Calculated properties

GaAl3AsP2Bi (Cm) by r2SCAN+D3(BJ) => formation energy referenced to the R3m phases of GaAl3P3Bi and GaAl3As3Bi 2.428 meV/atom